Formula; Space group; Functional; Remark; Formation energy referenced to the P3m1 phases of In4Al2P3As3 and In4Al2P3Sb3 [meV/atom]
In8Al4P6Sb5As; Cm; PBEsol; -; 4.098
In8Al4P6SbAs5; Cm; HSE06; doubtful: it includes the strain energy of another functional's geometry; 5.619